Simulation summary

amorphous In-Ga-Zn oxide (In:Ga:Zn = 3:2:1), O atom (bonded to 2 In and 2 Ga; 3.71 Å from the defect) at an O vacancy holding one H (charge +1; as H on metal; the missing O was bonded to 1 In, 1 Ga and 1 Zn; nearest metals Ga at 1.7 Å, In at 2.0 Å, Zn at 3.2 Å, Ga at 3.2 Å and In at 3.7 Å) by r²SCAN (remark: such values missed their lab check; a learned potential made the glass; includes a lasting rearrangement of the glass; the sign means little, as η is near 1) -> oxygen-17 quadrupolar coupling C_Q 2.24 MHz, EFG tensor asymmetry 0.94
a-InGaO (In:Ga = 2:1), O atom (neighbours In at 2.05 Å (which has 5 O), In at 2.09 Å (5 O), In at 2.19 Å (6 O); 2.8 Å from the defect) at interstitial H (charge -1; as H on metal; nearest metals Ga at 1.6 Å, In at 2.3 Å, In at 2.9 Å, In at 3.5 Å and In at 3.6 Å) by HSE06 on r²SCAN geometries (remark: such values missed their lab check; a learned potential made the glass; usually not the lowest form at this charge; includes a lasting rearrangement of the glass; the sign means little, as η is near 1) -> oxygen-17 quadrupolar coupling C_Q -5.55 MHz, EFG tensor asymmetry 0.90
a-InGaO (In:Ga = 1:5), O atom (bonded to 3 Ga; 2.73 Å from the defect) at an O vacancy holding two H (charge +2; as one H on metal and a hydroxyl; the missing O was bonded to 1 In and 2 Ga; nearest metals Ga at 1.8 Å, Ga at 1.9 Å, In at 2.3 Å, Ga at 3.1 Å and Ga at 3.3 Å) by r²SCAN (remark: such values missed their lab check; a learned potential made the glass) -> oxygen-17 quadrupolar coupling C_Q 4.57 MHz, EFG tensor asymmetry 0.47